First-principles data

crystal	symmetry	case	functional	result
CoAl	Pm-3m	free-standing 2.99 nm thick (110) film, 15 atomic layers	PBEsol	relaxed interlayer spacing (layers 1 and 2 from the top) 2.012 Å; relaxed interlayer spacing (layers 2 and 3 from the top) 1.991 Å; relaxed interlayer spacing (layers 3 and 4 from the top) 1.996 Å
cubic Au	#225	freestanding 0.62 nm thick membrane with (100) surface orientation, made, 3 ML thick	r2SCAN	relaxed interlayer spacing (layers 1 and 2 from the top) 2.024 Å; relaxed interlayer spacing (layers 2 and 3 from the top) 2.024 Å
Cu	Fm-3m	free-standing 3.92 nm thick (111) film, 19 atomic layers	r2SCAN	relaxed interlayer spacing (layers 1 and 2 from the top) 2.048 Å; relaxed interlayer spacing (layers 2 and 3 from the top) 2.058 Å; relaxed interlayer spacing (layers 3 and 4 from the top) 2.065 Å
cubic Ta	#229	freestanding 1.17 nm thick membrane with (110) surface orientation, made, 5 ML thick	r2SCAN	relaxed interlayer spacing (layers 1 and 2 from the top) 2.228 Å; relaxed interlayer spacing (layers 2 and 3 from the top) 2.338 Å; relaxed interlayer spacing (layers 3 and 4 from the top) 2.338 Å